Task: estimate the DFT-LDA result for cubic PbF3 (Fm-3m) (remark: doubtful: it includes the strain energy of another functional's geometry).
Answer: formation energy -2.2 eV/atom

Task: estimate the HSE result for a (001)-oriented triclinic RbSb2Se4 surface (P-1) (9.3 Å thick layer).
Answer: electron affinity 3.2 eV

Q: What does DFT-LDA give for a (100)-oriented tetragonal barium peroxide surface (I4/mmm) (3.8 Å thick layer)?
A: The surface energy is 1.0 J/m2.

Q: What does GGA-PBEsol give for Hf at the Pd position (Hf_Pd) in delafossite PdCoO2 (R-3m) (1 of 7 replaced)?
A: The substitution energy is -3.5 eV.

Q: What does GGA-PBEsol give for monoclinic Sc5CO5 (C2/m)?
A: The elastic Debye temperature is 772.2 K.

Q: What does GGA-PBEsol give for monoclinic BaCu2Ga5 (C2/m)?
A: The lattice constant a is 10.80 Å, the lattice constant b is 7.089 Å, the lattice constant c is 4.130 Å, the density is 6.971 g/cm³, the mean distance to the nearest neighbour is 2.537 Å and the mean distance from Cu to its 7 nearest neighbours is 2.525 Å.

Q: What does GGA-PBEsol give for a (100)-oriented tetragonal Ca6AuAg surface (I4/mmm) (5.2 Å thick layer)?
A: The density of states within about 0.2 eV of the Fermi level is 1.054 states/eV per atom.

Task: estimate the r²SCAN result for the (110) surface of CrB-type YGe (Cmcm) (11.8 Å film).
Answer: work function 2.3 eV

Q: What does SG4 give for Mg at the Sc position (Mg_Sc) (site 2 of 3) in tetragonal Sc5PtAu4 (P4/mmm) (1 of 20 replaced)?
A: The density of states within about 0.4 eV of the Fermi level is 0.766 states/eV per atom.

Task: estimate the GGA-PBEsol result for cubic TbHg (Pm-3m).
Answer: density of states within about 0.2 eV of the Fermi level 5.374 states/eV per atom, mean Fermi velocity 0.815 10⁵ m/s, spin polarisation near the Fermi level -73.89 % and largest spin moment on one atom 5.813 μB

Q: What does r²SCAN+D3(BJ) give for Ta at the Ca position (Ta_Ca) in triclinic CaGe2O5 (1 of 4 replaced)?
A: The substitution energy is 5.3 eV.

Q: What does vdW-DF2 give for Sb at the Si position (Sb_Si) (4-fold site) in rhombohedral Mo2CoNiSi2 (R3m) (1 of 8 replaced)?
A: The density of states within about 0.4 eV of the Fermi level is 0.968 states/eV per atom.

Q: What does PET-OMat-S (machine-learned potential) give for Sn at the In position (Sn_In) in hexagonal CaAu2In (P63/mmc) (1 of 8 replaced)?
A: The substitution energy is 0.1 eV.

In experiments on SnO (P4/nmm), the ionisation energy is 4.65 eV (film, p-type, measured in air, photoelectron spectroscopy in air).
Task: estimate the GGA-PBEsol result for a (010)-oriented orthorhombic tin monoxide surface (P212121) (10.9 Å thick layer).
Answer: ionization potential 5.1 eV

Task: estimate the optB88-vdW result for a neutral N vacancy (site 5 of 6) in Sc5Al3N8 (P4mm) (32-atom cell, from the pure elements) (remark: doubtful: it includes the strain energy of another functional's geometry).
Answer: formation energy 4.2 eV

Task: estimate the r²SCAN result for rhombohedral ScAgTe2 (R3m).
Answer: formation energy -0.9 eV/atom